DFT results

r2SCAN+rVV10 predicts that orthorhombic Ba4 O2 Rh1 (No. 63) has a ħω_p of 2.14 eV, an RMS Fermi velocity of 3.33 ×10⁵ m/s, a ρλ of 37.6 ×10⁻¹⁶ Ω m², a smallest principal plasma frequency of 0.95 eV, a maximum plasma energy ħω_p of 2.91 eV and a resistivity scaling figure of merit ρλ for the best axis of 20.0 ×10⁻¹⁶ Ω m².

r²SCAN gives hexagonal Mn3Ga an optical reflectivity R at 450 nm of 45 %, an optical reflectivity R at 550 nm of 46 %, an optical reflectivity R at 633 nm of 50 % and an optical reflectivity R at 650 nm of 51 %.

r2SCAN+rVV10 gives tetragonal Br4 Cs2 Mg1 (No. 139) an average volume per atom of 36 Å^3/atom.

r²SCAN gives Mg2ZnGa (Amm2) a stiffness matrix element C44 of 24.2 GPa, a stiffness matrix element C55 of 53.9 GPa and a stiffness matrix element C66 of 32.9 GPa.

r2SCAN+rVV10 gives monoclinic Ba3 Cu2 Sb4 (No. 12) an unscreened Drude ħω_p of 2.25 eV, a smallest principal Drude plasma energy ħω_p of 1.16 eV, a lowest plasmon energy ħω_pl of 11.33 eV, a solar absorptivity of the opaque material of 64 %, a luminous transmittance of a 10 nm thick film of 40 % and a spectral width of the indefinite-permittivity range of 0.07 eV.

r²SCAN gives monoclinic Ag1 As1 O3 (No. 15) a silver 4d occupation number per atom of 9.9, an occupied Ag 4d band center relative to the valence band maximum of -1.36 eV, an arsenic 4s occupation number per atom of 0.6, an occupied As 4s band center relative to the valence band maximum of -10.06 eV, an arsenic 4p occupation number per atom of 1.2 and an occupied As 4p band center relative to the valence band maximum of -6.15 eV.

HSE predicts that orthorhombic Ag1 Ca1 Se1 Te2 Y1 (No. 63) has a calculated E_g^dir of 1.79 eV, a bandgap calculated with spin–orbit coupling (SOC) of 1.31 eV and a calculated min. direct gap (incl. SOC) of 1.62 eV.

r²SCAN gives Hf6MoPt (I4/mmm) a bandgap calculated with spin–orbit coupling (SOC) of 0.00 eV.

r²SCAN gives NbIr3In2 (P4/mmm) an average interband contribution to Im(ε) in the 800–2500 nm range of 26.

r2SCAN+rVV10 predicts that monoclinic Br3 Ga1 Li1 (No. 11) has an energy separation between the two highest valence bands of 0.00 eV.

r²SCAN gives rhombohedral Bi1 Ca2 Rh3 (No. 166) an ε_2 at 3 eV excluding the intraband (Drude) term of 8.3 and an ε_2 at 5 eV excluding the intraband (Drude) term of 6.8.

r²SCAN gives hexagonal K3 O9 Te2 Y1 (No. 194) an average volume of potassium atoms by Bader partitioning of 18.4 Å³, an average volume of yttrium atoms by Bader partitioning of 12.3 Å³, an average volume of tellurium atoms by Bader partitioning of 8.7 Å³ and an average volume of oxygen atoms by Bader partitioning of 15.4 Å³.

r²SCAN gives orthorhombic Co5 Ir1 W2 (No. 38) a calculated energy gap of 0.0 eV.

r²SCAN predicts that hexagonal Co1 In3 Sr2 (No. 194) has a Sr 4d projected DOS at the Fermi level (states/eV per Sr atom) of 0.40, a Co 3d projected DOS at the Fermi level (states/eV per Co atom) of 0.69, an In 5s projected DOS at the Fermi level (states/eV per In atom) of 0.059 and an In 5p projected DOS at the Fermi level (states/eV per In atom) of 0.42.

r2SCAN + SOC predicts that Sr(AsF6)F (P-1) has a valence-band spin splitting of 0.00 meV, a valence-band spin-splitting strength α_v of 0.00 eV Å, a conduction-electron spin splitting of 0.00 meV and a conduction-band spin-splitting coefficient α of 0.00 eV Å.

r²SCAN gives tetragonal As2 Ca1 Fe1 Mn1 (No. 119) a Ca 3d projected DOS at the Fermi level (states/eV per Ca atom) of 0.041, a Mn 3d projected DOS at the Fermi level (states/eV per Mn atom) of 0.17, a Fe 3d projected DOS at the Fermi level (states/eV per Fe atom) of 0.23, an As 4s projected DOS at the Fermi level (states/eV per As atom) of 0.004 and an As 4p projected DOS at the Fermi level (states/eV per As atom) of 0.093.

r²SCAN gives rhombohedral Rh2 Se3 (No. 167) a bulk resistivity times mean free path along the axis where the product is largest of 584 ×10⁻¹⁶ Ω m².

r2SCAN shifted to the HSE06 gap predicts that orthorhombic Ba3 Cl1 O10 P3 (No. 29) has a refractive index for 589 nm light polarised parallel to the a-axis of 1.66, a refractive index n_b at 589 nm of 1.68 and a n_c(589 nm) of 1.66.

HSE predicts that monoclinic Pa2 S5 (No. 15) has a calculated energy gap of 1.1 eV.

r²SCAN gives orthorhombic Au2 Ir1 Sn6 (No. 71) a spectral width of the indefinite-permittivity range of 0.00 eV and an average interband contribution to Im(ε) in the 800–2500 nm range of 38.

r²SCAN predicts that monoclinic Pt7 Ru5 (No. 8) has an average volume per atom of 15 Å^3/atom.

r²SCAN gives tetragonal Hf1 In1 N1 Y2 (No. 123) a small-sphere absorption in water over the 400–700 nm range of 15 μm²/μm³ and a small-sphere absorption in water over the 700–1350 nm range of 3.8 μm²/μm³.

r²SCAN predicts that hexagonal Cl1 Eu1 H1 O1 (No. 186) has a fully spin-polarised energy range at the top of the valence band of 5.05 eV and a conduction band edge splitting ΔE_c between spin channels of 0.28 eV.

r²SCAN predicts that monoclinic F5 In1 Zn1 (No. 15) has a zinc 3d occupation number per atom of 9.9, an occupied Zn 3d band center relative to the valence band maximum of -2.72 eV, an indium 5s occupation number per atom of 0.4, an occupied In 5s band center relative to the valence band maximum of -5.20 eV, an indium 5p occupation number per atom of 0.5 and an occupied In 5p band center relative to the valence band maximum of -3.40 eV.